Calculated properties

| crystal | space group | functional | remark | result |
|---|---|---|---|---|
| Co3 N8 W4 | P63/mmc | r²SCAN | - | largest atomic magnetic moment 2.08 Bohr magnetons; magnetization 0.00 T; absolute value of the spin polarization at EF 0.0 %; lowest energy among non-FM spin configurations, referenced to FM -14 meV per magnetic atom |
| Ag2 As1 O6 Ru1 | P-1 | GGA-PBEsol | - | largest atomic magnetic moment 0.76 Bohr magnetons; magnetization 0.00 T; lowest energy among non-FM spin configurations, referenced to FM -16 meV per magnetic atom |
| As3 Li4 Mn2 | C222 | r²SCAN | - | largest atomic magnetic moment 3.95 Bohr magnetons; magnetization 0.29 T; absolute value of the spin polarization at EF 100 %; lowest energy among non-FM spin configurations, referenced to FM -115 meV per magnetic atom |
| hexagonal K2MnF6 | - | r2SCAN+U | the magnetic order is undecided | largest atomic magnetic moment 2.50 Bohr magnetons; magnetization 0.27 T; lowest energy among non-FM spin configurations, referenced to FM 0.0 meV per magnetic atom |
| Cl1 Mg1 O6 | F222 | r²SCAN | the magnetic order is undecided | largest atomic magnetic moment 0.33 Bohr magnetons; magnetization 0.13 T; lowest energy among non-FM spin configurations, referenced to FM 0.0 meV per magnetic atom |
| F4 V1 | Fdd2 | r2SCAN+U+rVV10 | - | largest atomic magnetic moment 0.76 Bohr magnetons; magnetization 0.00 T; lowest energy among non-FM spin configurations, referenced to FM -3 meV per magnetic atom |
| Li1 O3 Os1 | R-3 | r²SCAN | - | largest atomic magnetic moment 1.41 Bohr magnetons; magnetization 0.65 T |
| Fe5V3O12 | P21 | r2SCAN+U | - | largest atomic magnetic moment 3.88 Bohr magnetons; magnetization 0.16 T; lowest energy among non-FM spin configurations, referenced to FM -173.2 meV per magnetic atom |
| Cu1 F6 Na1 Zn1 | R-3 | r²SCAN | - | largest atomic magnetic moment 1.19 Bohr magnetons; magnetization 0.00 T; lowest energy among non-FM spin configurations, referenced to FM -21 meV per magnetic atom |
| Fe2 Se3 | Cmc21 | r²SCAN | - | largest atomic magnetic moment 3.40 Bohr magnetons; magnetization 0.00 T; lowest energy among non-FM spin configurations, referenced to FM -506 meV per magnetic atom |
| UNi4B | P6/mmm | r²SCAN | the magnetic order is undecided | largest atomic magnetic moment 1.99 Bohr magnetons; magnetization 0.27 T; absolute value of the spin polarization at EF 0.0 %; lowest energy among non-FM spin configurations, referenced to FM 0.0 meV per magnetic atom |
| Mn1 O6 V2 Y1 | Pmc21 | r²SCAN | the magnetic order is undecided | largest atomic magnetic moment 4.08 Bohr magnetons; magnetization 0.00 T; absolute value of the spin polarization at EF 0.0 % |
| Cs2 Eu1 F6 | I4/mmm | r²SCAN | - | largest atomic magnetic moment 5.38 Bohr magnetons; magnetization 0.29 T; lowest energy among non-FM spin configurations, referenced to FM 0.0 meV per magnetic atom |
| Cs2RhOCl5 | Cmcm | r2SCAN+rVV10 | - | largest atomic magnetic moment 0.88 Bohr magnetons; magnetization 0.00 T; lowest energy among non-FM spin configurations, referenced to FM -2 meV per magnetic atom |
| Na1 O6 W2 | P-4m2 | r²SCAN | - | largest atomic magnetic moment 0.35 Bohr magnetons; magnetization 0.09 T; absolute value of the spin polarization at EF 98 %; lowest energy among non-FM spin configurations, referenced to FM 56 meV per magnetic atom |
| Al3 Co2 Fe1 | P4/mmm | r²SCAN | - | largest atomic magnetic moment 2.07 Bohr magnetons; magnetization 0.00 T; absolute value of the spin polarization at EF 0.0 %; lowest energy among non-FM spin configurations, referenced to FM -19 meV per magnetic atom |